LAK on r2SCAN geometries predicts that an O atom (bonded to 4 In; 3.71 Å from the defect) at an O vacancy holding one H (charge -1; as H on metal; the missing O was bonded to 3 In; nearest metals In at 1.7 Å, In at 1.9 Å, In at 2.2 Å, In at 3.3 Å and In at 3.7 Å) in a-In₂O₃ (remark: such values missed their lab check; a learned potential made the glass; the structure isn't a minimum in HSE06; it may ionize in a larger cell; metals trap two of the electrons, and in HSE06 such forms are almost never as stable as charge +1) has an oxygen-17 quadrupolar coupling C_Q of 2.40 MHz.
HSE06 on r2SCAN geometries gives an O atom (bonded to 2 Ga and 1 Zn; 2.85 Å from the defect) at interstitial H (charge -1; as a hydroxyl; nearest metals Ga at 2.4 Å, Zn at 2.6 Å, Zn at 2.7 Å, Zn at 3.1 Å and Ga at 3.2 Å) in gallium zinc oxide (amorphous, 2 Ga per 1 Zn) (remark: such values missed their lab check; a learned potential made the glass; metals trap two of the electrons; the sign means little, as η is near 1) an oxygen-17 quadrupolar coupling C_Q of 5.08 MHz.
r²SCAN predicts that an O atom (bonded to 1 In, 1 Ga and 2 Zn; 3.87 Å from the defect) at an O vacancy (charge +2; the missing O was bonded to 4 In; nearest metals In at 2.3 Å, In at 2.4 Å, In at 2.4 Å, Zn at 2.8 Å and In at 3.3 Å) in amorphous In-Ga-Zn-O (In:Ga:Zn = 1:1:2) (remark: such values missed their lab check; a learned potential made the glass; includes a lasting rearrangement of the glass) has an oxygen-17 quadrupolar coupling C_Q of 3.03 MHz and a quadrupole asymmetry parameter η of 0.49.
HSE06 on r2SCAN geometries gives an O atom (bonded to 3 Ga and 1 Zn; to 2 Ga and 1 Zn without the defect; 3.84 Å from the defect) at interstitial H (charge +1; as a hydroxyl; nearest metals Ga at 2.3 Å, Ga at 2.4 Å, Ga at 2.7 Å, Ga at 2.9 Å and Ga at 3.0 Å) in amorphous Ga-Zn oxide (Ga:Zn = 5:1) (remark: such values missed their lab check; a learned potential made the glass) an oxygen-17 quadrupolar coupling C_Q of 3.91 MHz.
LAK on r2SCAN geometries predicts that an O atom (bonded to 3 In; to 3 In and 1 Zn without the defect; 2.41 Å from the defect) at an O vacancy with one H 3.6 Å away (charge -1; as H on metal; the missing O was bonded to 1 In, 2 Ga and 1 Zn; the metals nearest to the vacant site are Ga at 1.3 Å, In at 1.7 Å, Zn at 2.7 Å, Ga at 3.1 Å and Zn at 3.3 Å) in amorphous In-Ga-Zn-O (In:Ga:Zn = 2:1:3) (remark: such values missed their lab check; a learned potential made the glass; metals trap two of the electrons, and in HSE06 such forms are almost never as stable as charge +1; the sign means little, as η is near 1) has an oxygen-17 quadrupolar coupling C_Q of -3.85 MHz.
HSE06 on r2SCAN geometries predicts that an O atom (bonded to 1 In and 3 Ga; 3.21 Å from the defect) at interstitial H (charge -1; as a hydroxyl; nearest metals Ga at 2.5 Å, Ga at 2.5 Å, Ga at 2.8 Å, In at 2.8 Å and In at 3.0 Å) in amorphous In-Ga-Zn-O (In:Ga:Zn = 1:2:1) (remark: such values missed their lab check; a learned potential made the glass; it may ionize in a larger cell; metals trap two of the electrons, and in HSE06 such forms are almost never as stable as charge +1; includes a lasting rearrangement of the glass) has an oxygen-17 quadrupolar coupling C_Q of 3.15 MHz.
LAK on r2SCAN geometries gives an O atom (bonded to 3 In and 1 Zn; 3.29 Å from the defect) at interstitial H (charge -1; as a hydroxyl; nearest metals Zn at 2.4 Å, In at 2.5 Å, Zn at 2.7 Å, In at 2.9 Å and In at 3.0 Å) in amorphous In-Ga-Zn-O (In:Ga:Zn = 2:1:2) (remark: such values missed their lab check; a learned potential made the glass; it may ionize in a larger cell; metals trap two of the electrons, and in HSE06 such forms are almost never as stable as charge +1) an oxygen-17 quadrupolar coupling C_Q of 2.11 MHz.
r²SCAN predicts that an O atom (bonded to 3 Zn; 2.51 Å from the defect) at an O vacancy with one H 2.2 Å away (charge -1; as H on metal; the missing O was bonded to 1 Ga and 3 Zn; the metals nearest to the vacant site are Ga at 1.5 Å, Zn at 1.7 Å, Zn at 1.8 Å, Zn at 2.0 Å and Ga at 3.3 Å) in gallium zinc oxide (amorphous, 1 Ga per 1 Zn) (remark: such values missed their lab check; a learned potential made the glass; metals trap two of the electrons) has an oxygen-17 quadrupolar coupling C_Q of 4.12 MHz and a quadrupole asymmetry parameter η of 0.57.
HSE06 on r2SCAN geometries predicts that an O atom (bonded to 4 In; to 2 In and 1 Ga without the defect; 1.73 Å from the defect) at an O vacancy (charge +2; the missing O was bonded to 4 In; nearest metals In at 2.0 Å, In at 2.3 Å, In at 2.5 Å, In at 2.6 Å and In at 3.1 Å) in amorphous In-Ga-Zn-O (In:Ga:Zn = 4:1:1) (remark: such values missed their lab check; a learned potential made the glass; includes a lasting rearrangement of the glass) has an oxygen-17 quadrupolar coupling C_Q of 3.93 MHz.
LAK on r2SCAN geometries predicts that an O atom (bonded to 1 In, 1 Ga and 1 Zn; 3.21 Å from the defect) at interstitial H (charge -1; as a hydroxyl; nearest metals Zn at 2.4 Å, Zn at 2.5 Å, In at 2.6 Å, Ga at 2.9 Å and Ga at 3.3 Å) in amorphous In-Ga-Zn-O (In:Ga:Zn = 2:3:1) (remark: such values missed their lab check; a learned potential made the glass; metals trap two of the electrons, and in HSE06 such forms are almost never as stable as charge +1; includes a lasting rearrangement of the glass) has an oxygen-17 quadrupolar coupling C_Q of 3.94 MHz.
r²SCAN gives an O atom (bonded to 1 Ga and 2 Zn; 3.74 Å from the defect) at interstitial H (charge -1; as a hydroxyl; nearest metals Zn at 2.3 Å, Zn at 2.4 Å, In at 3.0 Å, Ga at 3.0 Å and In at 3.0 Å) in a-InGaZnO₄ (cooling rate 270 K/ps) (remark: such values missed their lab check; a learned potential made the glass; metals trap two of the electrons, and in HSE06 such forms are almost never as stable as charge +1) an oxygen-17 quadrupolar coupling C_Q of 5.29 MHz and a quadrupole asymmetry parameter η of 0.54.
LAK on r2SCAN geometries gives an O atom (bonded to 3 Ga at 1.85 to 2.09 Å) (the higher in coupling of 2 such) in amorphous In-Ga-Zn-O (In:Ga:Zn = 1:4:1) (defect-free quenched configuration #8) (remark: such values missed their lab check; a learned potential made the glass) an oxygen-17 quadrupolar coupling C_Q of 4.17 MHz.
HSE06 on r2SCAN geometries gives an O atom (bonded to 1 Ga and 3 Zn; 3.00 Å from the defect) at an O vacancy (charge 0; the missing O was bonded to 2 Ga and 1 Zn; nearest metals Ga at 1.3 Å, Ga at 1.5 Å, Zn at 2.6 Å, Zn at 3.1 Å and Zn at 3.1 Å) in gallium zinc oxide (amorphous, 1 Ga per 5 Zn) (remark: such values missed their lab check; a learned potential made the glass) an oxygen-17 quadrupolar coupling C_Q of 1.38 MHz.
r²SCAN predicts that an O atom (bonded to 1 In and 2 Zn; to 1 In and 3 Zn without the defect; 2.26 Å from the defect) at an O vacancy holding one H (charge +1; as H on metal; the missing O was bonded to 1 In and 3 Zn; nearest metals Zn at 2.1 Å, Zn at 2.2 Å, Zn at 2.4 Å, In at 2.4 Å and Zn at 3.1 Å) in amorphous In-Zn oxide (In:Zn = 1:5) (remark: such values missed their lab check; a learned potential made the glass) has an oxygen-17 quadrupolar coupling C_Q of -3.76 MHz and a quadrupole asymmetry parameter η of 0.61.
HSE06 on r2SCAN geometries gives an O atom (bonded to 1 In, 1 Ga and 1 Zn; 3.79 Å from the defect) at interstitial H (charge -1; as H on metal; nearest metals Zn at 1.7 Å, Zn at 1.7 Å, Zn at 3.1 Å, Zn at 3.1 Å and Zn at 3.3 Å) in amorphous In-Ga-Zn-O (In:Ga:Zn = 1:3:6) (remark: such values missed their lab check; a learned potential made the glass; usually not the lowest form at this charge) an oxygen-17 quadrupolar coupling C_Q of 5.73 MHz.
LAK on r2SCAN geometries gives an O atom (bonded to 1 In and 2 Ga at 1.82 to 2.14 Å) in amorphous In-Ga oxide (In:Ga = 3:1) (defect-free, quenched sample 7) (remark: such values missed their lab check; a learned potential made the glass) an oxygen-17 quadrupolar coupling C_Q of 4.47 MHz.
LAK on r2SCAN geometries gives an O atom (bonded to 3 In at 2.05 to 2.12 Å) in amorphous In-Ga-Zn oxide (In:Ga:Zn = 3:2:1) (defect-free, quenched sample 4) (remark: such values missed their lab check; a learned potential made the glass) an oxygen-17 quadrupolar coupling C_Q of 4.98 MHz.
r2SCAN with semicore states gives an O atom (bonded to 2 In and 1 Zn at 1.89 to 2.10 Å) in amorphous In-Ga-Zn-O (In:Ga:Zn = 5:1:3) (defect-free quenched configuration #5) (remark: such values missed their lab check; a learned potential made the glass; the sign means little, as η is near 1) an oxygen-17 quadrupolar coupling C_Q of 3.22 MHz.
LAK on r2SCAN geometries predicts that an O atom (bonded to 2 Ga and 1 Zn; 3.15 Å from the defect) at an O vacancy (charge 0; the missing O was bonded to 1 Ga and 2 Zn; nearest metals Zn at 1.3 Å, Ga at 1.6 Å, Zn at 1.7 Å, Zn at 3.4 Å and Ga at 3.5 Å) in gallium zinc oxide (amorphous, 1 Ga per 2 Zn) (remark: such values missed their lab check; a learned potential made the glass) has an oxygen-17 quadrupolar coupling C_Q of 4.26 MHz.
LAK on r2SCAN geometries gives an O atom (bonded to 2 In and 1 Ga; to 3 In and 1 Ga without the defect; 3.69 Å from the defect) at interstitial H (charge -1; as a hydroxyl; nearest metals Ga at 2.4 Å, Ga at 2.6 Å, Ga at 2.6 Å, In at 2.7 Å and In at 3.4 Å) in amorphous In-Ga oxide (In:Ga = 1:1) (remark: such values missed their lab check; a learned potential made the glass; metals trap two of the electrons, and in HSE06 such forms are almost never as stable as charge +1) an oxygen-17 quadrupolar coupling C_Q of 5.21 MHz.
LAK on r2SCAN geometries gives an O atom (bonded to 1 In and 3 Zn; 3.92 Å from the defect) at interstitial H (charge -1; as a hydroxyl; nearest metals Zn at 2.5 Å, Zn at 2.7 Å, In at 2.8 Å, In at 2.8 Å and In at 2.9 Å) in amorphous In-Zn oxide (In:Zn = 5:1) (remark: such values missed their lab check; a learned potential made the glass; it may ionize in a larger cell; metals trap two of the electrons, and in HSE06 such forms are almost never as stable as charge +1) an oxygen-17 quadrupolar coupling C_Q of 2.65 MHz.
HSE06 on r2SCAN geometries gives an O atom (bonded to 2 In and 2 Zn; 3.57 Å from the defect) at an O vacancy (charge +2; the missing O was bonded to 5 Zn; nearest metals Zn at 2.0 Å, Zn at 2.1 Å, Zn at 2.1 Å, Zn at 2.5 Å and Zn at 2.5 Å) in indium zinc oxide (amorphous, 1 In per 2 Zn) (remark: such values missed their lab check; a learned potential made the glass; includes a lasting rearrangement of the glass) an oxygen-17 quadrupolar coupling C_Q of 3.74 MHz.
LAK on r2SCAN geometries predicts that an O atom (bonded to 3 Ga at 1.87 to 2.02 Å) in amorphous Ga2O3 (defect-free, quenched sample 6) (remark: such values missed their lab check; a learned potential made the glass) has an oxygen-17 quadrupolar coupling C_Q of 4.06 MHz.
r2SCAN with semicore states gives an O atom (bonded to 2 Ga at 1.79 to 1.80 Å) in amorphous In-Ga oxide (In:Ga = 1:2) (defect-free, quenched sample 8) (remark: such values missed their lab check; a learned potential made the glass; the sign means little, as η is near 1) an oxygen-17 quadrupolar coupling C_Q of 4.69 MHz.